Calculated properties

wolframite-type MnMoO4 (P2/c), for T = 300 K / r2SCAN+U / median speed (heat carriers along the best direction): 2.3 km/s / median lifetime (heat carriers along the best direction): 3.4 ps